We ran r²SCAN on the (001) surface of Pd7Cu4In (space group P-1) (19.8 Å film) and found that its electron work function is 4.89 eV.

We ran GGA-PBEsol on P substituting for As in Hf2Ni9As (space group P4/mmm) (1 in 4) and found that its density of states within about 0.4 eV of the Fermi energy is 0.438 states/eV per atom.

When tetragonal Ca₄GeP (space group P4/mmm, #123) is calculated with HSE, the density of states within about 0.4 eV of the Fermi energy is 0.329 states/eV per atom.

We ran GGA-PBEsol on the tetragonal LaPdGe₂Si (100) surface (space group I4mm, #107) (6.7 Å thick) and found that its electron work function is 4.01 eV.

When Ag incorporated on the Pd sublattice (Ag_Pd) in L12 TiPd₃ (1 out of 24) is calculated with DFT-LDA (remark: doubtful: it includes the strain energy of another functional's geometry), the substitution energy is 1.33 eV.

When a neutral Ta monovacancy (V_Ta) (site 5 of 5) in monoclinic Ta₅WCN₅ (space group Pm, #6) (24-atom host supercell, chemical potentials taken from the elemental phases) is calculated with WC (remark: doubtful: it includes the strain energy of another functional's geometry), the ΔE_f is 4.18 eV.

We ran r²SCAN on triclinic Pt₄Cu₂Al₉ (space group P-1, #2) and found that its unit-cell parameter a is 4.204 Å, its unit-cell parameter b is 6.639 Å and its lattice constant c is 8.815 Å.

When the tetragonal Zr₂PdAl (110) surface (space group P4/mmm, #123) (4.2 Å thick) is calculated with PBEsol+DMFT, the maximum dynamically screened moment of a d shell in the paramagnetic state is 0.000 μB, the largest unscreened (instantaneous) d-shell local moment is 0.797 μB and the quasiparticle mass renormalization is 1.003.